1. amorphous indium gallium zinc oxide with an atomic ratio of In:Ga:Zn = 2:3:1, Ga atom (bonded to 4 O at 1.83 to 1.88 Å) (the 4th highest in coupling of 5 such), defect-free, quenched sample 3: HSE06 on r²SCAN geometries (remark: such values missed their lab check; a learned potential made the glass) quadrupole coupling C_Q of ⁷¹Ga 12.4 MHz